t-phase ZrO$_{2}$ (P42/nmc) doped with 12.5% V (cation-site basis) and 6.25% N (anion-site basis), no applied stress, one SQS realization with cell contents Zr$_{28}$V$_{4}$O$_{60}$N$_{4}$ by DFT-r2SCAN (remark: the same calculation in r2SCAN+rVV10 missed its lab check; the polar phase is strongly distorted; a more distorted form of the stress-free polar phase is lower; the tetragonal cell is distorted, and is tetragonal only on average) -> energy relative to the polar Pca21 phase -12.9 meV per formula unit
α-cristobalite SiO$_{2}$(101) with a surface NH$_{2}$ density of 4.9 nm⁻², band of the Si-N stretch of NH2 bonded to Si (mixed with the motion of the slab's own bonds; 4 modes per cell) at the reacting site after the step N-H* + HfCl4 → N-HfCl3* + HCl, cell area 1.6 nm² by DFT-PBEsol (remark: not checked against measurements; one of several forms of this termination; the product may have lower forms; rough, from few k-points) -> infrared intensity (per cell, summed over both in-plane directions) 580 km/mol
m-hafnium dioxide, strontium substitutional on hafnium, charge -1, spin 1/2, about C1 symmetry, nucleus: Hf with 7 O at 2.04 to 2.21 Å, 3.09 Å from the atom with the most spin by DFT-HSE06 (remark: this charge is never the stable one; the isotropic part lacks core polarization) -> principal ¹⁷⁷Hf hyperfine value (smallest in size) -6.35 MHz, principal ¹⁷⁷Hf hyperfine value (middle in size) -6.43 MHz, principal ¹⁷⁷Hf hyperfine value (largest in size) -7.27 MHz
interstitial hydrogen in amorphous indium titanium oxide (In:Ti = 5:1), avg. over sites by HISS (remark: a learned potential made the glass; not checked against measurements; single trapped electrons weren't searched, and may be lower in hybrids; some of its traps are shallow in r2SCAN, and may ionise in a larger cell) -> transition level below conduction band (+1/-1) -0.33 eV, transition level below conduction band (+1/-1, after any downhill hop at each charge) -0.34 eV
antipolar Pbca phase of ZrO$_{2}$ with 12.5% Ti substitution on the cation sublattice, epitaxially strained to the (111) plane of the polar phase at 0% biaxial strain, in its own lowest-energy orientation, single Zr$_{28}$Ti$_{4}$O$_{64}$ SQS by DFT (LDA) (remark: not checked against measurements) -> energy relative to the polar Pca21 film -9.2 meV per formula unit
adsorbate-free rutile-type GeO$_{2}$(110), ordered monolayer of the carboxylic acid C11H5F17O2 (R-COOH → RCOO* + H*, R = 1H,1H,2H,2H-perfluorodecyl, H* on a surface anion) by r2SCAN+rVV10 on rev-vdW-DF2 geometries (remark: this kind of calculation missed its lab check; sensitive to the slab's thickness) -> packing density with the lowest energy per molecule (out of 2.24, 2.8 and 3.74) 2.80 molecules/nm²
rutile SnO2 (P42/mnm), Al on Sn's site, neutral, 1 unpaired electron by DFT-r2SCAN (remark: sensitive to a small gap between the defect's levels) -> stretching force constant between Al and O (the 4 nearest O) 3.2 eV/Å², stretching force constant between Al and O (the 5th to 6th nearest O) 3.4 eV/Å²
amorphous In-Zn oxide (In:Zn = 1:1), O atom (bonded to 2 In and 2 Zn; 3.95 Å from the defect) at interstitial H (charge +1; as a hydroxyl; nearest metals In at 2.6 Å, In at 2.7 Å, In at 2.8 Å, Zn at 3.0 Å and In at 3.1 Å) by DFT-r2SCAN (remark: not checked against measurements; a learned potential made the glass; without the cell's charged background, about 0.2 eV higher per unit of positive charge; with the core hole its sign may differ) -> initial-state O 1s binding-energy shift (relative to its element's mean in the defect-free film) -0.33 eV, initial-state O 1s binding-energy shift (relative to the same atom without the defect) 0.14 eV
the reaction Ni(iPr-dad)2* → Ni(CH3CH(CH3)NCHCHNC(CH3)CH3)(iPr-dad)* + H* on Ni/Si-terminated NiSi(111) precovered with 7.8 Ni per nm², 1.54 nm² cell, iPr-dad: 1,4-diisopropyl-1,4-diazabutadiene by optB88-vdW//rev-vdW-DF2 (remark: the same calculation in rev-vdW-DF2 missed its lab check on clean surfaces' barriers; the barrier may be too high, as the path starts above the reactants' lowest state; it binds differently on the clean surface) -> energy of the transition state less that on the clean surface, both relative to the gas -0.43 eV
Mo at the coincidence interface of Ru(0001) with TiN(001), one solute atom per 1.01 nm², matched at 16:11 surface cells, rotated by 4.3°, TiN strained by 3.1% and -0.2% by DFT-r2SCAN (remark: this method missed its lab check; an idealized interface, with no sites tried inside the TiN) -> Rice-Wang change in the work of separation per solute atom (negative if embrittling) (solute on the TiN fracture surface) 4.50 eV, change in the work of separation per area (solute on the TiN fracture surface) 0.71 J/m²
Al(CH$_{3}$)I$_{2}$ adsorbate on Al/Cu-terminated θ-phase CuAl$_{2}$(101) by r2SCAN+rVV10//rev-vdW-DF2 (remark: the same calculation in rev-vdW-DF2 missed its lab check; some starts fell apart, so it may be short-lived) -> adsorption energy (negative if bound) -1.88 eV, formation energy (against Al(s), CH4(g), HI(g) and H2(g)) -3.20 eV
COOH on N(CH$_{3}$)$_{2}$-precovered Mo(110) (2.7 N(CH$_{3}$)$_{2}$/nm²), surface cell area 1.12 nm² by rev-vdW-DF2 (remark: this method missed its lab check on clean surfaces) -> formation energy (against H2O(g), CH4(g) and H2(g)) 0.47 eV, change in adsorption energy from the clean surface (positive if weaker) -0.09 eV
monoclinic ZrO$_{2}$($\bar{1}$11) hydroxylated to 4.5 bridged OH groups/nm², surface Zr atom (bonded to 6 O; 1.3 Å below the adsorbate-free surface's top heavy atom) beside intact adsorbed AlMe2Cl, adsorbed at an areal density of 0.75/nm² by HSE06 ΔSCF on r2SCAN+rVV10 geometries (remark: its lab check passed, but had no case like this; partly dissociated, with a bond stretched by over 18%; its calibration, in a metal, may not carry over; a bond of the surface opens; less sure for a transition metal in a compound) -> core-level Zr 3d5/2 binding energy (from the vacuum level of the adsorbate-free surface, calibrated to one measured line) 186.61 eV
aqueous oxidation of the Si-Si bond of SiH-Si at a corner of a ten-atom cage cut from silicon and capped with H, as on a (111) face (a cluster model of silicon) by peracetic acid with HF, 3 further explicit H2O molecules, [etchant] 1 M, preassociated, alternative path, one-step oxidation pathway by ωB97M-V/SMD//B3LYP-D4 (remark: this method missed its lab check) -> Gibbs energy barrier at 25 °C (largest rise from the reactants or any minimum reached first) 123.7 kJ/mol
amorphous multicomponent oxide with In, Ga and Zn cations in a mole ratio of 1:2:1, Zn atom (neighbours O at 1.93, 1.95 and 1.96 Å; H at 1.68 Å; nearest metal Ga at 3.05 Å; 1.68 Å from the defect) at an O vacancy holding one H (charge -1; as H on metal; the missing O was bonded to 2 In, 1 Ga and 1 Zn; nearest metals Zn at 1.9 Å, In at 2.3 Å, In at 2.3 Å, Ga at 2.5 Å and In at 3.4 Å) by LAK ΔSCF on r2SCAN geometries (remark: not checked against measurements; a learned potential made the glass; it may ionize in a larger cell; metals trap two of the electrons, and in HSE06 such forms are almost never as stable as charge +1; without the cell's charged background, about 0.2 eV higher per unit of positive charge) -> core-level Zn 2p binding-energy shift (relative to its element's mean in the defect-free film) -0.10 eV
(Li, Ta) co-doped layered hexagonal AlN with 12.5% Li and 12.5% Ta on the cation sites, layers held flat, no applied stress, one SQS realization with cell contents Al$_{36}$Li$_{6}$Ta$_{6}$N$_{48}$ by r2SCAN+rVV10 -> effective coordination number of N 4.3, mean bond length of N 1.958 Å
α-Al2O3 (R-3c), In on Al's site, in its lowest form at each charge by DFT-HSE06 (remark: not checked against measurements) -> lowest principal value of the elastic dipole (positive if it expands the crystal) (charge 0) 13.8 eV, middle principal value of the elastic dipole (positive if it expands the crystal) (charge 0) 17.7 eV, highest principal value of the elastic dipole (positive if it expands the crystal) (charge 0) 17.7 eV
Pca2₁ HfO$_{2}$ with 6.25% Y on cation sites, compensated by vacancies on 1.56% of O sites, (111) epitaxial film, biaxial strain of -2%, alloy modelled by one Hf$_{30}$Y$_{2}$O$_{63}$ SQS, spatially uniform switching via a tetragonal structure by DFT-r2SCAN (remark: not checked against measurements) -> switching barrier 54.1 meV per formula unit, energy of the reversed state relative to the start, with the dopants left in place 20.4 meV per formula unit, spontaneous polarization (half the charge switched along c) 50.6 μC/cm²
Ru (P63/mmc), randomly placed Zr atoms on Ru sites, 12.0 per 100 lattice sites by DFT-PBEsol -> density of states at the Fermi level 0.86 states/(eV atom)
protonolysis reaction InF$_{3}$ + CH$_{3}$CH(CH$_{3}$)OH → In(CH$_{3}$CH(CH$_{3}$)O)F$_{2}$ + HF in the gas phase by PW6B95-D3(BJ)//ωB97X-D3(BJ) -> reaction enthalpy at 298 K 9.3 kJ/mol
MgZnO$_{2}$ (Pmc21) with 6.25% of the Mg sites occupied by Sb (1.3×10²¹ cm⁻³), chemically ordered alloy, neutral supercell dopants, host r2SCAN lattice constants, m site symmetry, SOC neglected by TASK on r2SCAN geometries (remark: not checked against measurements; another form is close in energy, and other methods may prefer it) -> Fermi level above the conduction band edge (undoped host with as many electrons in jellium) 1.032 eV
AlN(10$\bar{1}$0) with coadsorbed NH$_{2}$ and H, one on each first-layer Al and N atom, respectively, surface N atom (bonded to 2 H and Al, and to Al of the adsorbate; donating 2 H bonds to N; level with the adsorbate-free surface's top heavy atom) beside the adsorbed product of the step N-AlMe2* + N2H4 → N-AlMe(NHNH2)* + CH4 (earlier: AlMe3 monomer binds at N-H and loses Me as CH4), adsorbed at an areal density of 1.08/nm² by PBEsol ΔSCF on r2SCAN+rVV10 geometries (remark: its lab check passed, but had no case like this; the product may have lower forms) -> core-level N 1s binding energy (from the vacuum level of the adsorbate-free surface, calibrated to one measured line) 402.62 eV, core-level N 1s binding-energy shift (relative to the substrate's own line) 1.68 eV
protonolysis reaction ReCl₅ + (CH₃)₂NNH₂ → Re(CH₃N(CH₃)NH)Cl₄ + HCl in the gas phase by PBE0-D3(BJ)//ωB97X-D3(BJ) (remark: the same calculation in ωB97M-V missed its lab check on transition metals' reaction enthalpies; strong spin-orbit coupling is left out) -> reaction enthalpy at 298 K -71.2 kJ/mol
gaseous ClF5, name: chlorine pentafluoride by binary-encounter-Bethe (BEB) theory on G0W0 levels//ωB97X-D3(BJ) (remark: not checked against measurements) -> electron-impact ionization rate coefficient (Maxwellian electrons, kT = 2 eV) 1.9e-17 m³/s, electron-impact ionization rate coefficient (Maxwellian electrons, kT = 3 eV) 3.4e-16 m³/s, electron-impact ionization rate coefficient (Maxwellian electrons, kT = 5 eV) 4.1e-15 m³/s, electron-impact ionization rate coefficient (Maxwellian electrons, kT = 10 eV) 3.4e-14 m³/s
unsupported 7-cation-layer (010) slab cleaved from ferroelectric o-Hf$_{0.5}$Zr$_{0.5}$O$_{2}$ (Pca21), polar axis: c, ordering: alternate Hf and Zr planes, adsorbates: none by r2SCAN+rVV10 (remark: this method missed its lab check) -> change from the bulk in the spacing between cation layers 1 and 2 (counted from the face with the higher vacuum level) -1.7 %, change from the bulk in the spacing between cation layers 3 and 4 (counted from the face with the higher vacuum level) -0.3 %, change from the bulk in the spacing between cation layers 5 and 6 (counted from the face with the higher vacuum level) 0.2 %
5-atom Pt cluster on β-Si$_{3}$N$_{4}$(10$\bar{1}$0) with 4.5 NH$_{2}$ and 4.5 NH per nm², lowest in energy among the flat-lying isomers by r2SCAN+rVV10 (remark: may include a change of the surface itself; a lower flat form between the capping groups may have been missed; the flat form isn't level) -> shortest Pt-Pt distance within the cluster 2.40 Å, shortest distance to a surface N atom 2.13 Å, net Bader charge on the cluster -0.62 e, net Hirshfeld spin moment on the cluster 0.0 μB, adhesion energy against the free cluster frozen in this shape (positive if bound) 7.05 eV
gaseous BMe2(StBu), name: (tert-butanethiolato)dimethylborane by CCSD(T)//ωB97X-D3(BJ) (remark: not checked against measurements) -> vertical ionization energy 9.26 eV, adiabatic ionization energy 8.67 eV
amorphous multicomponent oxide with In, Ga and Zn cations in a mole ratio of 3:2:1, O atom (bonded to 1 In, 1 Ga and 2 Zn; 2.75 Å from the defect) at interstitial H (charge -1; as H on metal; nearest metals Zn at 1.7 Å, Zn at 1.8 Å, Ga at 3.1 Å, Zn at 3.1 Å and Ga at 3.2 Å) by HSE06 on r2SCAN geometries (remark: such values missed their lab check; a learned potential made the glass; usually not the lowest form at this charge) -> quadrupole coupling C_Q of ¹⁷O -3.30 MHz
amorphous multicomponent oxide with In, Ga and Zn cations in a mole ratio of 5:1:3, O atom (bonded to 4 In; to 3 In without the defect; 3.98 Å from the defect) at an O vacancy holding one H (charge -1; as H on metal; the missing O was bonded to 3 In and 1 Zn; nearest metals In at 1.6 Å, In at 2.0 Å, Zn at 2.1 Å, In at 2.7 Å and In at 3.4 Å) by HSE06 on r2SCAN geometries (remark: such values missed their lab check; a learned potential made the glass; it may ionize in a larger cell; metals trap two of the electrons, and in HSE06 such forms are almost never as stable as charge +1) -> quadrupole coupling C_Q of ¹⁷O 3.66 MHz
rutile (titania), technetium substitutional on titanium, total spin moment of 3 μB in the -2 charge state and 4 μB in the -3 charge state by HISS (remark: a lower electronic state was found; depends on the cell's size; such values missed their lab check) -> relaxation energy (charge -2, from the geometry of charge -3) 1.11 eV, Huang Rhys factor (charge -2, from the geometry of charge -3) 15, effective phonon energy (charge -2, along the -2/-3 configuration coordinate) 68 meV, relaxation energy (charge -3, from the geometry of charge -2) 0.94 eV, Huang Rhys factor (charge -3, from the geometry of charge -2) 13, effective phonon energy (charge -3, along the -2/-3 configuration coordinate) 63 meV
gas-phase reaction TaBr$_{4}$Cl + HCl → TaBr$_{3}$Cl$_{2}$ + HBr by PBE0-D3(BJ)//ωB97X-D3(BJ) (remark: the same calculation in ωB97M-V missed its lab check on activation energies) -> activation enthalpy at 298 K (from separated reactants, singlet path) 5.0 kJ/mol
cubic boron nitride (F$\bar{4}$3m), boron vacancy, total spin moment of 1 μB in the -2 charge state and 0 μB in the -3 charge state by DFT-HSE06 -> transition level above valence band (-2/-3) 3.50 eV, transition level below conduction band (-2/-3) 2.29 eV